| formula | case | method | remark | log₁₀ of the uptake selectivity ratio, oxidized Ru over SiO2, at 150 °C | log₁₀ of the uptake selectivity ratio, oxidized Ru over SiO2, at 250 °C |
|---|---|---|---|---|---|
| disordered RuO2 layer on Ru(0001), with 3.8 OH per nm² (a model of ruthenium's native oxide) versus amorphous SiO2 with 4.1 OH per nm² | initial uptake of HfCl4 after the inhibitor (dimethylamino)trimethylsilane (100 Pa; a full layer wherever it stays), precursor at 10 Pa | transition-state theory on optB88-vdW//r²SCAN+rVV10 (no better than guessing on published processes) | r2SCAN+rVV10 missed its lab check on sticking probabilities; first steps on ideal surfaces, not a film's selectivity; one patch of a glass that a learned potential made; the slab has a lower form; this approach missed its lab check on selectivity; uptake on SiO2 may be too high; uptake on oxidised Ru is rough | 0.1 | 0.0 |